{"compound": "Y3Sb2S", "space_group": "P-3m1", "system": "(10-10) surface, 14.4 Å film", "method": "r2SCAN meta-GGA", "calculated band gap [eV]": 0.00}
{"compound": "Ti3Ag(100) surface", "space_group": "P4/nmm, No. 129", "system": "8.6-Å-thick slab", "method": "HSE06 hybrid DFT", "calculated band gap [eV]": 0.00}